{"formula": "tetragonal SrCu4Ga4", "sg": "I4/m", "xc": "PET-OMat-S (machine-learned potential)", "bulk modulus K [GPa]": 68}
{"formula": "monoclinic Mg3HgSSe3", "sg": "Pm", "xc": "MACE-MPA-0 (machine-learned potential)", "bulk modulus K [GPa]": 46}
{"formula": "In4Ga4N7As", "sg": "Pm", "xc": "PET-OMAD-S (machine-learned potential)", "bulk modulus K [GPa]": 126}
{"formula": "rhombohedral IrRh2CoAl4", "sg": "R-3m", "xc": "SevenNet-0 (machine-learned potential)", "bulk modulus K [GPa]": 195}
{"formula": "tetragonal TaRh5Ga4", "sg": "P4/mmm", "xc": "MACE-MPA-0 (machine-learned potential)", "bulk modulus K [GPa]": 195}
{"formula": "rhombohedral Ca3TaNb3N8", "sg": "R-3m", "xc": "PET-MAD-S 1.6 (machine-learned potential)", "bulk modulus K [GPa]": 186}
{"formula": "rhombohedral InGa4PSb4", "sg": "R3m", "xc": "PET-OMat-S (machine-learned potential)", "bulk modulus K [GPa]": 45}
{"formula": "TiRhPtAu", "sg": "I-4m2", "xc": "DFT (PBEsol)", "bulk modulus K [GPa]": 233}
{"formula": "NbMoSi", "sg": "Pnma", "xc": "DFT (PBEsol)", "bulk modulus K [GPa]": 229}
{"formula": "trigonal SrCa2N2", "sg": "P-3m1", "xc": "PET-OMat-S (machine-learned potential)", "bulk modulus K [GPa]": 62}
{"formula": "monoclinic Ba2H2BrCl3", "sg": "Pm", "xc": "PET-MAD-S 1.6 (machine-learned potential)", "bulk modulus K [GPa]": 31}
{"formula": "monoclinic Hg2Zn3SeS2Te2", "sg": "Cm", "xc": "Stillinger-Weber (force field)", "bulk modulus K [GPa]": 71}
{"formula": "tetragonal Zr2InAl", "sg": "I4/mmm", "xc": "DFT (PBEsol)", "bulk modulus K [GPa]": 108}
{"formula": "Mg2Zn5O7", "sg": "R-3m", "xc": "SevenNet-l3i5 (machine-learned potential)", "bulk modulus K [GPa]": 165}
{"formula": "Nb2WTiO8", "sg": "Cmmm", "xc": "DFT (PBEsol)", "bulk modulus K [GPa]": 257}
{"formula": "rhombohedral Y5Sc3P8", "sg": "R-3m", "xc": "DFT (PBEsol)", "bulk modulus K [GPa]": 96}
{"formula": "monoclinic Zr4NiPtGe2Si2", "sg": "Cm", "xc": "PET-OMat-S (machine-learned potential)", "bulk modulus K [GPa]": 149}
{"formula": "monoclinic V4Mo5", "sg": "C2/m", "xc": "DFT (PBEsol)", "bulk modulus K [GPa]": 246}
{"formula": "tetragonal Ca2Ir2GaSi", "sg": "P4mm", "xc": "MACE-MPA-0 (machine-learned potential)", "bulk modulus K [GPa]": 74}
{"formula": "orthorhombic BaPt2Cu2Au", "sg": "Cccm", "xc": "HSE06 hybrid DFT", "bulk modulus K [GPa]": 104}
{"formula": "tetragonal SnGe2Si5", "sg": "P-42m", "xc": "DFT (PBEsol)", "bulk modulus K [GPa]": 78}
{"formula": "cubic RuPdAs", "sg": "F-43m", "xc": "HSE06 hybrid DFT", "bulk modulus K [GPa]": 204}
{"formula": "tetragonal CaRhAsF", "sg": "P4/nmm", "xc": "DFT (PBEsol)", "bulk modulus K [GPa]": 87}
{"formula": "rhombohedral Pb6SnS7", "sg": "R-3", "xc": "DFT-LDA", "bulk modulus K [GPa]": 66}